Computed values

Compound; Space group; Theory; Result
KRbS3Si; C2/m, #12; r2SCAN+rVV10 shifted to the HSE06 gap; "refractive index at 589 nm (along b) 1.89; refractive index at 589 nm (at 11° from a) 1.99; refractive index at 589 nm (at 26° from c) 1.99"
Bi2LiMnO6; R3, #146; r2SCAN+U shifted to the HSE06 gap; "refractive index at 589 nm (across c) 3.00; refractive index at 589 nm (along c) 2.49"
AcAs2O8Rh; C2/m, #12; r2SCAN shifted to the HSE06 gap; "refractive index at 589 nm (along b) 1.92; refractive index at 589 nm (along a) 1.93; refractive index at 589 nm (perpendicular to the ab plane) 1.99"
Bi2CoFeO6; P4mm, #99; r2SCAN+U shifted to the HSE06 gap; "refractive index at 589 nm (across c) 2.49; refractive index at 589 nm (along c) 2.51"